Calculated properties

According to r2SCAN+rVV10, a free-standing (110) slab of tetragonal (P42/nmc) HfO2 with 6 cation layers (top and bottom surfaces each with 4 H2O added per 26 Å², Miller indices of the 3.6 × 3.6 × 5.2 Å cell) (remark: the same calculation in HSE06 missed its lab check; some molecules are loosely bound and turn easily; sensitive to the arrangement of H; the k-mesh can miss a band edge) has an ionisation energy from the bulk band edge (mean of both faces) of 6.62 eV. According to one-shot HSE06 on r2SCAN+rVV10 orbitals and geometries, a substrate-free Hf0.5Zr0.5O2 film with a thickness of 6 cation layers, cut parallel to the (010) plane of the polar Pca21 crystal (polarization along the c axis, alternating Hf/Zr layers, coverage of 3 H2O per 27 Å² on each surface) (remark: this method missed its lab check; some molecules are loosely bound and turn easily; sensitive to the arrangement of H; the k-mesh can miss a band edge) has an ionisation energy from the bulk band edge (mean of both faces) of 7.08 eV. According to one-shot HSE06 on r2SCAN+rVV10 orbitals and geometries, a freestanding (011)-oriented monoclinic ZrO2 (P21/c) thin film with a thickness of 8 cation layers (2 H2O adsorbed on each surface per 38 Å² cell) (remark: this method missed its lab check; sensitive to the arrangement of H; the k-mesh can miss a band edge) has an ionisation energy from the bulk band edge (mean of both faces) of 7.46 eV.